{"compound": "a-Zr₇Cu₃", "method": "DFT-r2SCAN", "remark": "a learned potential made the glass; not converged", "Seebeck coefficient (300 K) [μV K⁻¹]": 1.8}
{"compound": "amorphous lanthanum silicon aluminum oxide (La₀.₅₆Si₀.₂₄Al₀.₂O₁.₆₂)", "method": "DFT-r2SCAN", "remark": "a learned potential made the glass", "ΔEf [eV atom⁻¹]": -3.425}